Relaxed structures from a DFT study of the reaction O-BiCl2* + Sb(SiMe3)3 → O-BiCl(Sb(SiMe3)2)* + SiMe3Cl (ligand swap with a co-reactant; following O-H* + BiCl3 → O-BiCl2* + HCl; the grafted Bi is bonded to one O of the surface) on α-cristobalite SiO2(101) with 4.9 single silanols per nm²

They can include metastable forms and reference structures, such as a clean host or a free molecule. Learned potentials proposed many of the starting structures, and made any amorphous part.

A slab (BiCl2H15O64Si32), relaxed in r2SCAN+rVV10 with the first 40 atoms held:
114
Lattice="12.8567 0 0 -2.0524 12.6918 0 0 0 25" pbc="T T F"
H 7.08 2.814 6
H 3.353 5.987 6
H -0.375 9.16 6
H 8.755 12.333 6
H 1.73 0.184 6.474
H 10.859 3.357 6.474
H 7.132 6.53 6.474
H 3.405 9.703 6.474
O 5.86 1.102 7.332
O 2.133 4.275 7.332
O 11.262 7.448 7.332
O 7.535 10.621 7.332
Si 6.589 2.542 7.355
Si 2.862 5.715 7.355
Si -0.866 8.888 7.355
Si 8.264 12.061 7.355
Si 2.254 0.295 7.843
O 9.267 0.518 7.774
Si 11.383 3.467 7.843
O 5.539 3.691 7.774
Si 7.656 6.64 7.843
O 1.812 6.864 7.774
Si 3.929 9.813 7.843
O 10.941 10.037 7.774
O 0 2.816 7.898
O 9.129 5.989 7.898
O 5.402 9.162 7.898
O 1.675 12.335 7.898
Si 5.232 0.017 8.345
O 2.383 1.84 8.29
Si 1.505 3.19 8.345
O 11.512 5.013 8.29
Si 10.634 6.363 8.345
O 7.785 8.186 8.29
Si 6.907 9.536 8.345
O 4.058 11.358 8.29
O 7.806 2.577 8.414
O 4.078 5.75 8.414
O 0.351 8.923 8.414
O 9.481 12.096 8.414
Si 5.381 4.895 8.849
Si 10.774 11.235 8.849
Si 9.105 1.718 8.852
O 10.408 2.673 8.864
O 6.682 5.85 8.863
Si 1.651 8.066 8.856
O 2.953 9.021 8.862
O -0.777 12.19 8.866
O 5.261 0.656 9.829
O 1.513 3.787 9.847
O 10.666 7.01 9.82
O 6.926 10.19 9.819
O 8.913 1.137 10.348
O 10.525 10.645 10.328
O 5.21 4.327 10.35
O 1.471 7.497 10.357
O 9.276 5.294 11.227
O 5.499 8.498 11.215
O 1.746 11.683 11.219
Si 4.583 0.401 11.268
O 0.067 2.163 11.35
Si 0.872 3.567 11.309
Si 10.011 6.738 11.263
Si 6.276 9.915 11.264
O 3.589 1.625 11.623
O -0.123 4.792 11.641
O 8.954 7.908 11.608
O 5.241 11.101 11.636
Si 11.064 10.799 11.845
Si 9.41 1.32 11.879
Si 5.715 4.543 11.874
Si 1.957 7.719 11.891
O -0.319 10.165 11.952
O 10.869 0.671 12.104
O 7.185 3.927 12.111
O 3.429 7.099 12.122
O 9.546 2.879 12.276
O 5.816 6.104 12.268
O 2.073 9.282 12.267
Si 1.184 10.634 12.337
O -1.667 12.358 12.256
O 5.739 0.402 12.411
Si 12.415 1.042 12.404
O 2.049 3.586 12.424
Si 8.736 4.272 12.37
O 11.172 6.786 12.386
Si 4.973 7.477 12.369
O 7.447 9.934 12.378
Si 8.747 9.045 12.746
O 8.342 0.553 12.828
Si 3.402 2.768 12.757
O 4.674 3.753 12.821
Si -0.36 5.94 12.763
O 0.915 6.926 12.843
O 10.042 10.01 12.823
Si 5.025 12.245 12.753
O 8.956 4.962 13.83
O 5.19 8.192 13.817
O 1.232 11.331 13.769
O -0.173 1.673 13.883
O 3.286 2.081 14.232
H 9.859 4.929 14.176
O -0.735 5.256 14.194
H 6.084 8.142 14.183
O 8.377 8.345 14.168
O 4.707 11.579 14.214
H 4.887 10.639 14.344
H 8.766 7.485 14.358
H -0.21 4.509 14.493
H 0.001 1.055 14.603
H 2.405 1.909 14.593
Bi 2.137 12.289 15.336
Cl 1.901 0.156 16.259
Cl 2.483 10.219 16.613

A slab (BiCl2H15O64Si32), relaxed in r2SCAN+rVV10 with the first 40 atoms held:
114
Lattice="12.8567 0 0 -2.0524 12.6918 0 0 0 25" pbc="T T F"
H 7.08 2.814 6
H 3.353 5.987 6
H -0.375 9.16 6
H 8.755 12.333 6
H 1.73 0.184 6.474
H 10.859 3.357 6.474
H 7.132 6.53 6.474
H 3.405 9.703 6.474
O 5.86 1.102 7.332
O 2.133 4.275 7.332
O 11.262 7.448 7.332
O 7.535 10.621 7.332
Si 6.589 2.542 7.355
Si 2.862 5.715 7.355
Si -0.866 8.888 7.355
Si 8.264 12.061 7.355
Si 2.254 0.295 7.843
O 9.267 0.518 7.774
Si 11.383 3.467 7.843
O 5.539 3.691 7.774
Si 7.656 6.64 7.843
O 1.812 6.864 7.774
Si 3.929 9.813 7.843
O 10.941 10.037 7.774
O 0 2.816 7.898
O 9.129 5.989 7.898
O 5.402 9.162 7.898
O 1.675 12.335 7.898
Si 5.232 0.017 8.345
O 2.383 1.84 8.29
Si 1.505 3.19 8.345
O 11.512 5.013 8.29
Si 10.634 6.363 8.345
O 7.785 8.186 8.29
Si 6.907 9.536 8.345
O 4.058 11.358 8.29
O 7.806 2.577 8.414
O 4.078 5.75 8.414
O 0.351 8.923 8.414
O 9.481 12.096 8.414
Si 1.645 8.065 8.848
Si 9.107 1.721 8.852
O 10.408 2.677 8.861
Si 5.377 4.891 8.853
O 6.678 5.849 8.864
O 2.956 9.013 8.867
Si 10.781 11.239 8.85
O -0.773 12.193 8.863
O 5.248 0.631 9.836
O 1.541 3.841 9.818
O 10.648 7.014 9.821
O 6.942 10.139 9.843
O 1.397 7.492 10.337
O 10.589 10.666 10.347
O 8.931 1.153 10.353
O 5.186 4.319 10.352
O 0.113 2.143 11.209
O 9.196 5.343 11.223
Si 4.615 0.38 11.297
Si 0.876 3.569 11.257
Si 9.988 6.754 11.265
O 5.483 8.521 11.314
Si 6.278 9.935 11.295
O 1.789 11.647 11.3
O 3.587 1.582 11.632
O -0.164 4.755 11.598
O 8.971 7.956 11.631
O 5.289 11.166 11.602
Si 9.425 1.371 11.882
Si 5.665 4.513 11.888
Si 1.902 7.65 11.862
Si 11.092 10.87 11.873
O 3.373 6.996 12.003
O 10.898 0.757 12.115
O 7.143 3.916 12.119
O -0.301 10.23 12.086
O 9.537 2.939 12.259
O 5.762 6.08 12.282
Si 4.886 7.43 12.345
O 2.061 9.198 12.297
O -1.632 12.431 12.261
O 5.786 0.422 12.409
Si 12.447 1.12 12.36
O 2.037 3.59 12.382
Si 8.686 4.305 12.367
O 11.155 6.755 12.382
O 7.43 9.934 12.444
Si 1.24 10.589 12.405
Si -0.398 5.871 12.749
O 8.387 0.59 12.836
Si 3.351 2.724 12.757
O 4.625 3.719 12.836
O 0.883 6.858 12.836
Si 8.784 9.087 12.775
O 10.028 10.112 12.824
Si 5.068 12.273 12.781
O -0.188 1.826 13.812
O 8.884 5.012 13.822
O 4.991 8.115 13.828
O 1.41 11.241 13.882
H 0.706 1.763 14.178
O 2.984 2.041 14.187
H 9.776 4.969 14.193
O -0.754 5.146 14.16
O 8.568 8.42 14.239
O 4.84 11.547 14.191
H -0.418 4.254 14.301
H 8.602 7.459 14.304
H 3.45 1.237 14.439
H 2.154 10.953 14.424
H 4.305 7.931 14.482
Bi 5.939 10.27 15.397
Cl 3.813 9.418 16.375
Cl 6.363 11.996 17.09

A slab (BiCl2H15O64Si32), relaxed in r2SCAN+rVV10 with the first 40 atoms held:
114
Lattice="12.8567 0 0 -2.0524 12.6918 0 0 0 25" pbc="T T F"
H 7.08 2.814 6
H 3.353 5.987 6
H -0.375 9.16 6
H 8.755 12.333 6
H 1.73 0.184 6.474
H 10.859 3.357 6.474
H 7.132 6.53 6.474
H 3.405 9.703 6.474
O 5.86 1.102 7.332
O 2.133 4.275 7.332
O 11.262 7.448 7.332
O 7.535 10.621 7.332
Si 6.589 2.542 7.355
Si 2.862 5.715 7.355
Si -0.866 8.888 7.355
Si 8.264 12.061 7.355
Si 2.254 0.295 7.843
O 9.267 0.518 7.774
Si 11.383 3.467 7.843
O 5.539 3.691 7.774
Si 7.656 6.64 7.843
O 1.812 6.864 7.774
Si 3.929 9.813 7.843
O 10.941 10.037 7.774
O 0 2.816 7.898
O 9.129 5.989 7.898
O 5.402 9.162 7.898
O 1.675 12.335 7.898
Si 5.232 0.017 8.345
O 2.383 1.84 8.29
Si 1.505 3.19 8.345
O 11.512 5.013 8.29
Si 10.634 6.363 8.345
O 7.785 8.186 8.29
Si 6.907 9.536 8.345
O 4.058 11.358 8.29
O 7.806 2.577 8.414
O 4.078 5.75 8.414
O 0.351 8.923 8.414
O 9.481 12.096 8.414
Si 9.104 1.72 8.85
O 10.409 2.673 8.865
Si 5.378 4.893 8.851
O 6.683 5.845 8.864
Si 1.651 8.067 8.854
O 2.955 9.019 8.862
Si 10.774 11.236 8.853
O -0.776 12.189 8.865
O 5.27 0.65 9.831
O 1.52 3.801 9.841
O 10.675 6.985 9.832
O 6.944 10.178 9.821
O 8.894 1.158 10.349
O 10.523 10.662 10.339
O 5.178 4.328 10.352
O 1.472 7.507 10.36
O 9.263 5.257 11.218
O 5.541 8.446 11.204
O 1.76 11.641 11.183
Si 4.594 0.36 11.266
O 0.085 2.114 11.273
Si 0.881 3.524 11.293
Si 10.019 6.691 11.271
Si 6.297 9.877 11.26
O 3.592 1.572 11.634
O 8.975 7.867 11.626
O 5.249 11.053 11.619
O -0.139 4.726 11.663
Si 9.397 1.308 11.879
Si 5.681 4.505 11.88
Si 1.965 7.726 11.89
Si 11.059 10.805 11.862
O -0.323 10.17 11.956
O 10.864 0.673 12.063
O 7.158 3.883 12.071
O 3.436 7.105 12.115
O 9.526 2.861 12.327
O 5.794 6.058 12.307
O 2.063 9.278 12.302
Si 1.18 10.639 12.337
O -1.683 12.358 12.297
O 5.749 0.339 12.411
Si 12.405 1.046 12.38
O 2.045 3.527 12.416
Si 8.696 4.248 12.357
O 11.174 6.692 12.406
Si 4.985 7.455 12.369
O 7.463 9.901 12.377
Si 5.041 12.19 12.745
O 8.344 0.516 12.818
Si 3.389 2.701 12.777
O 4.659 3.695 12.833
Si -0.322 5.895 12.764
O 0.925 6.911 12.832
Si 8.762 9.013 12.755
O 10.049 9.985 12.828
O 1.224 11.395 13.736
O 8.86 4.976 13.812
O 5.197 8.195 13.806
O -0.195 1.653 13.866
H 12.368 2.549 14.062
O 3.245 2.01 14.246
H 9.713 4.866 14.247
O -0.532 5.159 14.211
H 6.09 8.157 14.177
O 8.397 8.3 14.173
O 4.779 11.501 14.202
H 8.678 7.384 14.281
H 4.875 10.542 14.285
H 2.355 1.766 14.539
H -0.087 5.546 14.969
Bi 2.231 12.151 15.365
Cl 2.631 9.902 16.301
Cl 0.099 12.608 16.536

A slab (BiCl2H15O64Si32), relaxed in r2SCAN+rVV10 with the first 40 atoms held:
114
Lattice="12.8567 0 0 -2.0524 12.6918 0 0 0 25" pbc="T T F"
H 7.08 2.814 6
H 3.353 5.987 6
H -0.375 9.16 6
H 8.755 12.333 6
H 1.73 0.184 6.474
H 10.859 3.357 6.474
H 7.132 6.53 6.474
H 3.405 9.703 6.474
O 5.86 1.102 7.332
O 2.133 4.275 7.332
O 11.262 7.448 7.332
O 7.535 10.621 7.332
Si 6.589 2.542 7.355
Si 2.862 5.715 7.355
Si -0.866 8.888 7.355
Si 8.264 12.061 7.355
Si 2.254 0.294 7.843
O 9.266 0.518 7.774
Si 11.383 3.467 7.843
O 5.539 3.691 7.774
Si 7.656 6.64 7.843
O 1.812 6.864 7.774
Si 3.929 9.813 7.843
O 10.942 10.037 7.774
O 0 2.816 7.898
O 9.129 5.989 7.898
O 5.402 9.162 7.898
O 1.675 12.335 7.898
Si 5.232 0.017 8.345
O 2.383 1.84 8.29
Si 1.505 3.19 8.345
O 11.512 5.013 8.29
Si 10.634 6.363 8.345
O 7.785 8.186 8.29
Si 6.907 9.536 8.345
O 4.058 11.358 8.29
O 7.806 2.577 8.414
O 4.078 5.75 8.414
O 0.351 8.923 8.414
O 9.48 12.096 8.414
Si 5.381 4.895 8.85
Si 10.774 11.236 8.848
Si 9.106 1.718 8.852
O 10.408 2.673 8.865
O 6.681 5.851 8.863
Si 1.651 8.066 8.856
O 2.954 9.021 8.862
O -0.777 12.191 8.866
O 5.263 0.66 9.827
O 1.512 3.788 9.846
O 10.661 7.009 9.821
O 6.926 10.194 9.817
O 8.917 1.132 10.346
O 10.526 10.643 10.326
O 5.211 4.326 10.351
O 1.474 7.497 10.358
O 9.271 5.303 11.239
O 5.505 8.499 11.216
O 1.748 11.688 11.216
Si 4.584 0.406 11.266
Si 0.872 3.575 11.31
Si 10.01 6.744 11.268
Si 6.278 9.919 11.262
O 0.062 2.174 11.355
O 3.59 1.629 11.621
O -0.118 4.805 11.643
O 8.96 7.919 11.617
O 5.24 11.103 11.634
Si 11.071 10.805 11.84
Si 9.414 1.318 11.876
Si 5.718 4.543 11.875
Si 1.963 7.724 11.889
O -0.314 10.168 11.95
O 10.873 0.67 12.106
O 7.186 3.924 12.114
O 3.434 7.102 12.122
O -1.657 12.365 12.241
O 9.55 2.879 12.263
O 5.819 6.104 12.266
O 2.081 9.288 12.262
Si 1.189 10.637 12.333
O 5.741 0.406 12.41
Si 12.419 1.044 12.403
O 2.051 3.593 12.423
Si 8.737 4.27 12.374
O 11.174 6.792 12.388
Si 4.979 7.478 12.369
O 7.449 9.946 12.376
Si 8.751 9.062 12.749
O 8.344 0.554 12.826
Si 3.403 2.772 12.756
O 4.675 3.755 12.824
Si -0.355 5.951 12.766
O 0.92 6.937 12.845
O 10.048 10.024 12.824
Si 5.026 12.248 12.751
O 8.957 4.938 13.842
O 5.197 8.19 13.818
O 1.237 11.333 13.766
O -0.163 1.661 13.888
O 3.279 2.082 14.23
H 9.861 4.91 14.184
O -0.729 5.276 14.2
H 6.092 8.141 14.182
O 8.371 8.382 14.178
O 4.707 11.583 14.213
H 4.888 10.644 14.347
H 8.817 7.568 14.428
H -0.165 4.577 14.542
H 0.01 1.036 14.602
H 2.394 1.906 14.578
Bi 2.143 12.294 15.33
Cl 1.905 0.139 16.26
Cl 2.507 10.225 16.606

A slab (BiCl2H15O64Si32), relaxed in r2SCAN+rVV10 with the first 40 atoms held:
114
Lattice="12.8567 0 0 -2.0524 12.6918 0 0 0 30" pbc="T T F"
H 7.08 2.814 6
H 3.353 5.987 6
H -0.375 9.16 6
H 8.755 12.333 6
H 1.73 0.184 6.474
H 10.859 3.357 6.474
H 7.132 6.53 6.474
H 3.405 9.703 6.474
O 5.86 1.102 7.332
O 2.133 4.275 7.332
O 11.262 7.448 7.332
O 7.535 10.621 7.332
Si 6.589 2.542 7.355
Si 2.862 5.715 7.355
Si -0.866 8.888 7.355
Si 8.264 12.061 7.355
Si 2.254 0.294 7.843
O 9.266 0.518 7.774
Si 11.383 3.467 7.843
O 5.539 3.691 7.774
Si 7.656 6.64 7.843
O 1.812 6.864 7.774
Si 3.929 9.813 7.843
O 10.942 10.037 7.774
O 0 2.816 7.898
O 9.129 5.989 7.898
O 5.402 9.162 7.898
O 1.675 12.335 7.898
Si 5.232 0.017 8.345
O 2.383 1.84 8.29
Si 1.505 3.19 8.345
O 11.512 5.013 8.29
Si 10.634 6.363 8.345
O 7.785 8.186 8.29
Si 6.907 9.536 8.345
O 4.058 11.358 8.29
O 7.806 2.577 8.414
O 4.078 5.75 8.414
O 0.351 8.923 8.414
O 9.48 12.096 8.414
Si 5.381 4.895 8.85
Si 10.774 11.236 8.848
Si 9.106 1.718 8.852
O 10.408 2.674 8.865
O 6.682 5.85 8.863
Si 1.651 8.066 8.856
O 2.953 9.021 8.862
O -0.777 12.191 8.866
O 5.263 0.659 9.828
O 1.512 3.788 9.847
O 10.662 7.008 9.822
O 6.927 10.193 9.818
O 8.917 1.134 10.347
O 10.526 10.643 10.327
O 5.209 4.327 10.351
O 1.474 7.496 10.358
O 9.276 5.299 11.237
O 5.507 8.496 11.214
O 1.747 11.686 11.216
Si 4.584 0.403 11.266
Si 0.872 3.573 11.31
Si 10.012 6.741 11.268
Si 6.278 9.916 11.262
O 0.064 2.171 11.354
O 3.591 1.627 11.624
O -0.119 4.801 11.645
O 8.959 7.914 11.617
O 5.239 11.099 11.634
Si 11.07 10.802 11.841
Si 9.413 1.317 11.878
Si 5.718 4.541 11.874
Si 1.964 7.722 11.89
O -0.314 10.166 11.951
O 10.873 0.669 12.105
O 7.187 3.921 12.106
O 3.435 7.101 12.122
O -1.659 12.363 12.245
O 9.549 2.876 12.269
O 5.821 6.101 12.268
O 2.081 9.286 12.263
Si 1.188 10.635 12.334
O 5.741 0.401 12.41
Si 12.419 1.043 12.403
O 2.052 3.591 12.423
Si 8.737 4.268 12.373
O 11.176 6.79 12.39
Si 4.98 7.477 12.368
O 7.449 9.942 12.376
Si 8.75 9.057 12.748
O 8.344 0.55 12.826
Si 3.404 2.77 12.757
O 4.677 3.752 12.824
Si -0.355 5.948 12.767
O 0.921 6.933 12.845
O 10.048 10.019 12.823
Si 5.026 12.244 12.751
O 8.95 4.941 13.839
O 5.198 8.191 13.817
O 1.237 11.33 13.767
O -0.166 1.662 13.887
O 3.28 2.082 14.231
H 9.85 4.907 14.19
O -0.726 5.274 14.202
H 6.093 8.142 14.18
O 8.371 8.375 14.176
O 4.71 11.578 14.213
H 4.886 10.637 14.343
H 8.813 7.557 14.42
H -0.165 4.57 14.539
H 0.007 1.039 14.603
H 2.396 1.91 14.583
Bi 2.14 12.294 15.332
Cl 1.904 0.146 16.26
Cl 2.499 10.226 16.611

A slab (BiC9Cl2H42O64SbSi35), relaxed in r2SCAN+rVV10 with the first 40 atoms held:
154
Lattice="12.8567 0 0 -2.0524 12.6918 0 0 0 30" pbc="T T F"
H 7.08 2.814 6
H 3.353 5.987 6
H -0.375 9.16 6
H 8.755 12.333 6
H 1.73 0.184 6.474
H 10.859 3.357 6.474
H 7.132 6.53 6.474
H 3.405 9.703 6.474
O 5.86 1.102 7.332
O 2.133 4.275 7.332
O 11.262 7.448 7.332
O 7.535 10.621 7.332
Si 6.589 2.542 7.355
Si 2.862 5.715 7.355
Si -0.866 8.888 7.355
Si 8.264 12.061 7.355
Si 2.254 0.294 7.843
O 9.266 0.518 7.774
Si 11.383 3.467 7.843
O 5.539 3.691 7.774
Si 7.656 6.64 7.843
O 1.812 6.864 7.774
Si 3.929 9.813 7.843
O 10.942 10.037 7.774
O 0 2.816 7.898
O 9.129 5.989 7.898
O 5.402 9.162 7.898
O 1.675 12.335 7.898
Si 5.232 0.017 8.345
O 2.383 1.84 8.29
Si 1.505 3.19 8.345
O 11.512 5.013 8.29
Si 10.634 6.363 8.345
O 7.785 8.186 8.29
Si 6.907 9.536 8.345
O 4.058 11.358 8.29
O 7.806 2.577 8.414
O 4.078 5.75 8.414
O 0.351 8.923 8.414
O 9.48 12.096 8.414
Si 5.382 4.895 8.848
Si 9.107 1.718 8.851
O 10.408 2.675 8.865
O 6.681 5.852 8.863
Si 1.65 8.065 8.857
O 2.953 9.02 8.861
Si 10.774 11.235 8.851
O -0.778 12.191 8.865
O 5.252 0.644 9.834
O 1.505 3.801 9.839
O 10.668 7.018 9.817
O 6.915 10.198 9.818
O 8.925 1.137 10.347
O 10.524 10.648 10.331
O 5.229 4.322 10.351
O 1.478 7.482 10.354
O 9.255 5.324 11.22
O 5.474 8.532 11.224
Si 4.577 0.418 11.281
Si 0.861 3.591 11.3
Si 10.003 6.76 11.257
Si 6.263 9.943 11.265
O 1.725 11.714 11.287
O 0.075 2.179 11.359
O 3.601 1.668 11.608
O -0.144 4.81 11.629
O 8.953 7.937 11.595
O 5.242 11.137 11.647
Si 11.07 10.805 11.848
Si 9.425 1.342 11.875
Si 5.725 4.565 11.874
Si 1.955 7.725 11.887
O -0.322 10.161 11.958
O 10.881 0.694 12.117
O 3.425 7.097 12.142
O 9.561 2.907 12.245
O 7.189 3.951 12.155
O 5.825 6.132 12.239
O 2.075 9.287 12.241
O -1.658 12.367 12.249
O 5.746 0.442 12.415
Si 12.431 1.052 12.412
O 2.05 3.643 12.4
Si 8.749 4.294 12.37
O 11.159 6.801 12.387
Si 4.966 7.495 12.369
O 7.437 9.954 12.378
Si 1.175 10.632 12.393
Si 3.395 2.813 12.732
Si 8.74 9.067 12.739
O 8.349 0.597 12.828
O 4.671 3.794 12.826
Si -0.37 5.956 12.755
O 0.908 6.935 12.841
O 10.033 10.031 12.828
Si 5.033 12.288 12.761
O 9.014 4.972 13.828
O 5.198 8.185 13.828
O -0.147 1.669 13.896
O 1.23 11.236 13.854
H 9.935 4.955 14.133
H 6.12 8.211 14.125
O 3.242 2.133 14.204
O -0.746 5.266 14.186
O 8.355 8.353 14.153
O 4.756 11.655 14.242
H 8.731 7.485 14.335
H 4.855 10.706 14.381
H -0.202 4.537 14.496
H 0.11 1.05 14.593
H 2.358 1.991 14.57
H 6.357 4.825 14.887
H 3.305 4.681 15.15
Bi 2.168 12.483 15.314
H 8.345 1.173 15.602
H 8.459 2.936 15.619
H 6.257 6.427 15.626
C 6.373 5.36 15.838
H 3.188 6.211 16.03
C 3.336 5.132 16.143
C 8.656 2.032 16.201
Cl 1.884 0.276 16.257
H 7.357 5.209 16.285
H 9.738 1.959 16.35
H 2.503 4.735 16.728
Cl 2.723 10.651 16.913
Si 4.987 4.806 16.963
Sb 5.261 2.266 17.342
Si 7.773 2.059 17.852
H 5.523 12.294 18.171
H 8.337 4.428 18.392
H 5.005 6.818 18.377
C 5.09 5.746 18.58
C 8.012 0.428 18.739
H 1.877 2.296 18.714
H 9.078 0.221 18.874
C 8.428 3.467 18.902
H 9.489 3.305 19.116
H 6.041 5.573 19.087
H 1.279 12.347 19.171
H 2.509 3.822 19.349
H 4.286 5.475 19.266
C 2.452 2.746 19.526
Si 4.144 1.95 19.64
H 7.545 0.435 19.726
C 3.957 0.117 19.937
H 7.901 3.542 19.855
H 2.866 12.291 19.926
H 1.901 2.59 20.458
H 5.315 3.785 20.871
H 1.437 12.636 20.911
C 5.141 2.72 21.029
H 6.111 2.231 21.137
H 4.604 2.602 21.975

A slab (BiC9Cl2H42O64SbSi35), relaxed in r2SCAN+rVV10 with the first 40 atoms held:
154
Lattice="12.8567 0 0 -2.0524 12.6918 0 0 0 30" pbc="T T F"
H 7.08 2.814 6
H 3.353 5.987 6
H -0.375 9.16 6
H 8.755 12.333 6
H 1.73 0.184 6.474
H 10.859 3.357 6.474
H 7.132 6.53 6.474
H 3.405 9.703 6.474
O 5.86 1.102 7.332
O 2.133 4.275 7.332
O 11.262 7.448 7.332
O 7.535 10.621 7.332
Si 6.589 2.542 7.355
Si 2.862 5.715 7.355
Si -0.866 8.888 7.355
Si 8.264 12.061 7.355
Si 2.254 0.294 7.843
O 9.266 0.518 7.774
Si 11.383 3.467 7.843
O 5.539 3.691 7.774
Si 7.656 6.64 7.843
O 1.812 6.864 7.774
Si 3.929 9.813 7.843
O 10.942 10.037 7.774
O 0 2.816 7.898
O 9.129 5.989 7.898
O 5.402 9.162 7.898
O 1.675 12.335 7.898
Si 5.232 0.017 8.345
O 2.383 1.84 8.29
Si 1.505 3.19 8.345
O 11.512 5.013 8.29
Si 10.634 6.363 8.345
O 7.785 8.186 8.29
Si 6.907 9.536 8.345
O 4.058 11.358 8.29
O 7.806 2.577 8.414
O 4.078 5.75 8.414
O 0.351 8.923 8.414
O 9.48 12.096 8.414
Si 5.383 4.896 8.848
Si 10.775 11.235 8.849
Si 9.106 1.718 8.851
O 10.408 2.675 8.865
O 6.681 5.853 8.863
Si 1.65 8.065 8.855
O 2.953 9.02 8.861
O -0.778 12.192 8.865
O 5.256 0.643 9.834
O 1.499 3.805 9.838
O 10.667 7.017 9.817
O 6.915 10.194 9.82
O 8.921 1.138 10.348
O 1.476 7.476 10.349
O 10.531 10.643 10.328
O 5.235 4.322 10.352
O 9.247 5.331 11.222
O 5.47 8.538 11.236
Si 4.583 0.424 11.282
Si 0.855 3.6 11.301
Si 10.001 6.766 11.257
Si 6.264 9.947 11.271
O 1.728 11.722 11.296
O 0.063 2.191 11.353
O 3.603 1.674 11.596
O -0.143 4.822 11.638
O 8.957 7.949 11.594
O 5.246 11.145 11.65
Si 11.079 10.813 11.842
Si 9.423 1.341 11.874
Si 5.729 4.566 11.875
Si 1.962 7.724 11.878
O -0.314 10.166 11.962
O 10.879 0.691 12.108
O 3.427 7.089 12.13
O 9.562 2.907 12.241
O 7.191 3.95 12.169
O 5.83 6.132 12.239
O 2.088 9.288 12.22
O -1.649 12.379 12.227
O 5.749 0.454 12.417
Si 12.428 1.056 12.404
O 2.048 3.644 12.398
Si 8.752 4.295 12.371
O 11.155 6.803 12.389
Si 4.966 7.492 12.373
O 7.437 9.956 12.384
Si 1.186 10.629 12.392
Si 3.393 2.814 12.723
Si 8.749 9.08 12.739
O 8.349 0.6 12.833
O 4.669 3.793 12.822
Si -0.366 5.972 12.761
O 0.913 6.948 12.842
O 10.039 10.047 12.823
Si 5.031 12.291 12.768
O 9.031 4.974 13.829
O 5.181 8.17 13.839
O -0.152 1.662 13.889
O 1.253 11.206 13.863
H 9.956 4.959 14.119
O 3.235 2.126 14.193
O -0.737 5.309 14.204
H 6.08 8.122 14.193
O 8.388 8.367 14.16
O 4.738 11.65 14.242
H 8.847 7.547 14.367
H 4.881 10.706 14.376
H 2.338 1.971 14.521
H 0.117 1.035 14.577
H -0.093 4.73 14.626
H 5.444 4.718 14.933
H 7.408 2.273 15.02
H 6.95 5.588 15.236
Bi 2.097 12.463 15.358
H 2.535 4.664 15.555
H 8.784 3.103 15.74
C 6.086 5.12 15.719
C 7.841 2.601 15.969
H 1.31 3.454 15.998
Cl 1.739 0.184 16.136
H 5.528 5.895 16.248
C 1.856 4.338 16.344
H 1.139 5.144 16.534
H 8.061 1.709 16.559
Si 6.677 3.764 16.864
Cl 2.564 10.65 17.002
Sb 4.665 2.289 17.502
Si 2.748 3.945 17.953
H 8.371 5.133 18.019
H 4.058 6.065 18.037
C 7.526 4.522 18.352
H 1.212 2.152 18.717
C 3.39 5.53 18.714
H 6.847 5.17 18.91
H 2.554 6.197 18.947
H 7.913 3.765 19.036
H 4.83 12.491 18.952
C 1.541 3.114 19.116
H 0.658 3.747 19.249
H 7.713 1.292 19.405
H 3.935 5.335 19.64
H 1.864 12.068 19.583
C 6.924 0.597 19.697
Si 5.259 1.438 19.851
H 1.979 2.943 20.1
C 3.955 0.183 20.319
H 2.962 0.631 20.377
H 7.211 0.148 20.653
H 6.048 3.581 20.861
C 5.324 2.809 21.128
H 4.35 3.288 21.246
H 2.133 12.437 21.295
H 5.612 2.398 22.1
